{"compound": "tetragonal hafnia", "system": "Sc on the Hf site", "method": "r²SCAN", "displacement of the Sc atom from the lattice site (charge +1) [Å]": 0.17}